Computed values

LiAg2Sn in Pm-3m, #221 by r2SCAN → formation energy from the elements -0.1 eV per atom
AlCu in P4/mmm, #123 by PET-OMat-S (machine-learned potential) (remark: doubtful: it relaxed to a cell whose proportions differ from the given one's by over 8%) → formation energy from the elements -0.2 eV per atom; vs expt.: AlCu (C2/m): formation enthalpy = -9.8 kcal/mol (298 K)
HfTa2C3 in P-3m1 by LAK (remark: doubtful: it includes the strain energy of another functional's geometry) → formation energy from the elements -0.8 eV per atom
NaInTe2 in I4/mcm by r2SCAN → formation energy from the elements -0.7 eV per atom
Pb2ZrGeO6 in I4mm, #107, Amm2 ordering, 100% unlike pairs by PBEsol (remark: doubtful: it includes the strain energy of another functional's geometry) → formation energy from the elements -2.0 eV per atom
CoRhF5 in C2/c, #15 by PBE+U → formation energy from the elements -2.0 eV per atom
Sc4O4TeSe in Cmmm by r2SCAN → formation energy from the elements -3.1 eV per atom
ordered GaSe0.875S0.125 in P3m1, #156 by LDA → formation energy from the elements -0.6 eV per atom
PbGe2S3 in Immm by r2SCAN → formation energy from the elements -0.3 eV per atom
ordered Sc0.5Al1.5BN3 in P3m1, #156 by rev-vdW-DF2 → formation energy from the elements -1.1 eV per atom
ordered Ga0.5Al1.5O3 in R-3, #148 by SCAN (remark: doubtful: it includes the strain energy of another functional's geometry) → formation energy from the elements -3.1 eV per atom
SnSSe, two-dimensional structure by PET-MAD-S 1.6 (machine-learned potential) → formation energy from the elements -0.4 eV per atom